DFT results

We ran rSCAN on neutral V_W in TiWTaC3 (space group Imm2) (30-atom cell) and found that its density of electronic states g(E) within roughly 0.4 eV on either side of the Fermi level is 0.266 states/eV per atom.
We ran DFT-r2SCAN on PtNiSi2 (space group P4mm) and found that its density of electronic states g(E) within roughly 0.4 eV on either side of the Fermi level is 0.257 states/eV per atom.
When Ru3CoNi4 (space group P2/m) is calculated with DFT-PBEsol, the density of electronic states g(E) within roughly 0.4 eV on either side of the Fermi level is 1.416 states/eV per atom, the spin polarisation near the Fermi level is -17.30 % and the max. atomic spin moment m_s is 1.748 μ_B.
When a neutral Si-on-W antisite in W2MoSi6 (space group Fmmm) (27-atom cell) is calculated with DFT-PBE, the density of electronic states g(E) within roughly 0.4 eV on either side of the Fermi level is 0.232 states/eV per atom.
We ran DFT-PBEsol on Co3Ir (space group Pm-3m) and found that its density of electronic states g(E) within roughly 0.4 eV on either side of the Fermi level is 1.543 states/eV per atom, its spin polarisation near the Fermi level is -5.83 %, its modulus of rigidity (Hill average) is 154.1 GPa, its polycrystalline Young's modulus (Hill) is 376.9 GPa, its max. atomic spin moment m_s is 1.049 μ_B and its enthalpy of mixing ΔH_mix with respect to pure Fm-3m iridium and Fm-3m cobalt is 29.23 meV atom⁻¹.
When ZrTiSe4 (space group P2/m) is calculated with PBE+D3(BJ), the density of electronic states g(E) within roughly 0.4 eV on either side of the Fermi level is 0.256 states/eV per atom.
When BaAu5 (space group P6/mmm) is calculated with DFT-r2SCAN, the density of electronic states g(E) within roughly 0.4 eV on either side of the Fermi level is 0.368 states/eV per atom.
When Zn substituting for Al (site 2 of 2) in D022 NbAl3 (space group I4/mmm) (1 in 27) is calculated with DFT-r2SCAN (remark: doubtful), the density of electronic states g(E) within roughly 0.4 eV on either side of the Fermi level is 0.176 states/eV per atom.